First-principles data

compound & system & functional & remark & Wiberg bond index of the As–O bond to the leaving group & q_IAO(central As) [e] & IAO charge on the leaving O [e] & As-F WBO (bond being formed) \\
\hline
first transition state in the aqueous cleavage of the As-O bond of As(OH)2-OAs(OH)2 (a cluster model of the native oxide of a III-V compound of As) by F⁻ & 3 further explicit waters, etchant at 1 mol/L, associative path; at this point: As-F forms & ωB97M-V/SMD//B3LYP-D4 & the vibrations don't confirm a saddle & 0.71 & 1.33 & -0.90 & 0.13 \\